CrMoB4 (Immm) was studied in MACE-MPA-0 (machine-learned potential), where its energy of mixing from MoB2 and CrB2 in the P6/mmm structure equals 8.520 meV/atom.
Within Stillinger-Weber (force field), a two-dimensional structure of MoW3S4Se4 (remark: doubtful: the cell and its end members may not have kept one structure) is found to have an energy of mixing from WSSe and MoSSe as such sheets of 0.050 meV/atom.